* BaGa2GeMn (space group #123), +2.4% biaxial strain in the (100) plane, other dimensions held: PBEsol+DMFT largest lasting moment of a d shell in the paramagnet 0.514 μB, largest instantaneous moment of a d shell 2.074 μB, mass enhancement of the quasiparticles 1.381
* MgNb2B6 (space group P6/mmm): PBEsol+DMFT largest lasting moment of a d shell in the paramagnet 0.047 μB, largest instantaneous moment of a d shell 1.677 μB, mass enhancement of the quasiparticles 1.053
* HfI6Ru (space group #162), -1.5% biaxial strain in the (0001) plane: PBEsol+DMFT largest lasting moment of a d shell in the paramagnet 0.000 μB, largest instantaneous moment of a d shell 1.201 μB
* B2Fe2Ga (space group #65): PBEsol+DMFT largest lasting moment of a d shell in the paramagnet 0.733 μB, largest instantaneous moment of a d shell 1.818 μB, mass enhancement of the quasiparticles 2.171
* BPd (space group #141): PBEsol+DMFT largest lasting moment of a d shell in the paramagnet 0.016 μB, largest instantaneous moment of a d shell 0.850 μB, mass enhancement of the quasiparticles 1.034
* molybdenum (space group #229), +1.6% biaxial strain in the (110) plane: PBEsol+DMFT largest lasting moment of a d shell in the paramagnet 0.070 μB, largest instantaneous moment of a d shell 1.751 μB, mass enhancement of the quasiparticles 1.104
* AlMnSn (space group #62), -1.6% biaxial strain in the (001) plane: PBEsol+DMFT largest lasting moment of a d shell in the paramagnet 0.319 μB, largest instantaneous moment of a d shell 1.893 μB
* VWSe2Te2 (space group P3m1), on the lattice of TaWSe2Te2: PBEsol+DMFT largest lasting moment of a d shell in the paramagnet 0.741 μB, largest instantaneous moment of a d shell 1.969 μB, mass enhancement of the quasiparticles 1.726
* N5Ta3VZr (space group #156): PBEsol+DMFT largest lasting moment of a d shell in the paramagnet 0.049 μB, largest instantaneous moment of a d shell 1.691 μB, mass enhancement of the quasiparticles 1.027
* Ni2PtSi4 (space group #166), at 3 GPa: PBEsol+DMFT largest lasting moment of a d shell in the paramagnet 0.020 μB, largest instantaneous moment of a d shell 0.967 μB, mass enhancement of the quasiparticles 1.040
* CoFe2Pb (space group #216): PBEsol+DMFT largest lasting moment of a d shell in the paramagnet 2.607 μB, largest instantaneous moment of a d shell 2.784 μB
* L12 Ni3Sn: PBEsol+DMFT largest lasting moment of a d shell in the paramagnet 0.092 μB, largest instantaneous moment of a d shell 0.985 μB, mass enhancement of the quasiparticles 1.603
* Ti2MoVN4 (space group P3m1): PBEsol+DMFT largest lasting moment of a d shell in the paramagnet 0.513 μB, largest instantaneous moment of a d shell 1.857 μB, mass enhancement of the quasiparticles 1.321
* Ba2GeMn4Pb3 (space group #38): PBEsol+DMFT (remark: not the ground state) largest lasting moment of a d shell in the paramagnet 3.553 μB, largest instantaneous moment of a d shell 3.685 μB
* Co5Pd (space group #164), at 15 GPa: PBEsol+DMFT largest lasting moment of a d shell in the paramagnet 0.904 μB, largest instantaneous moment of a d shell 1.656 μB, mass enhancement of the quasiparticles 2.193
* Li2NaRh3Sn3Zr3 (space group #44): PBEsol+DMFT largest lasting moment of a d shell in the paramagnet 0.010 μB, largest instantaneous moment of a d shell 1.188 μB
* B3Cr (space group #166), on the lattice of ReB3: PBEsol+DMFT largest lasting moment of a d shell in the paramagnet 0.372 μB, largest instantaneous moment of a d shell 1.997 μB
* In2Ni2Te (space group #187): PBEsol+DMFT largest lasting moment of a d shell in the paramagnet 0.153 μB, largest instantaneous moment of a d shell 0.986 μB, mass enhancement of the quasiparticles 1.482
* Al3PtTiW (space group #38): PBEsol+DMFT largest lasting moment of a d shell in the paramagnet 0.105 μB, largest instantaneous moment of a d shell 1.603 μB, mass enhancement of the quasiparticles 1.077
* AlMoRu (space group #107): PBEsol+DMFT largest lasting moment of a d shell in the paramagnet 0.115 μB, largest instantaneous moment of a d shell 1.768 μB, mass enhancement of the quasiparticles 1.125
* Au3Ti (space group #166): PBEsol+DMFT largest lasting moment of a d shell in the paramagnet 1.296 μB, largest instantaneous moment of a d shell 1.946 μB, mass enhancement of the quasiparticles 2.050
* CuNi2Pd (space group #10): PBEsol+DMFT largest lasting moment of a d shell in the paramagnet 0.578 μB, largest instantaneous moment of a d shell 1.037 μB, mass enhancement of the quasiparticles 3.004
* Co5Cr (space group #123): PBEsol+DMFT largest lasting moment of a d shell in the paramagnet 0.740 μB, largest instantaneous moment of a d shell 2.094 μB, mass enhancement of the quasiparticles 2.048
* TiSiC2 (space group P-4m2), at 6 GPa: PBEsol+DMFT largest lasting moment of a d shell in the paramagnet 0.000 μB, largest instantaneous moment of a d shell 1.444 μB
* MnZn12 (space group #204): PBEsol+DMFT largest lasting moment of a d shell in the paramagnet 2.024 μB, largest instantaneous moment of a d shell 2.606 μB
* MnNNi2Sn (space group #123): PBEsol+DMFT largest lasting moment of a d shell in the paramagnet 2.771 μB, largest instantaneous moment of a d shell 3.098 μB
* Ti5Co (space group P4/mmm): PBEsol+DMFT largest lasting moment of a d shell in the paramagnet 0.320 μB, largest instantaneous moment of a d shell 1.705 μB, mass enhancement of the quasiparticles 1.302
* CoPTi4 (space group #97): PBEsol+DMFT largest lasting moment of a d shell in the paramagnet 0.185 μB, largest instantaneous moment of a d shell 1.650 μB, mass enhancement of the quasiparticles 1.226
* TiPdZn2 (space group F-43m): PBEsol+DMFT largest lasting moment of a d shell in the paramagnet 0.208 μB, largest instantaneous moment of a d shell 1.756 μB, mass enhancement of the quasiparticles 1.201
* Zr4NiGa (space group I422): PBEsol+DMFT largest lasting moment of a d shell in the paramagnet 0.055 μB, largest instantaneous moment of a d shell 1.042 μB, mass enhancement of the quasiparticles 1.034
* VW3 (space group Immm): PBEsol+DMFT largest lasting moment of a d shell in the paramagnet 0.107 μB, largest instantaneous moment of a d shell 1.782 μB, mass enhancement of the quasiparticles 1.072
* Cl6RhSr (space group #166): PBEsol+DMFT largest lasting moment of a d shell in the paramagnet 0.752 μB, largest instantaneous moment of a d shell 1.416 μB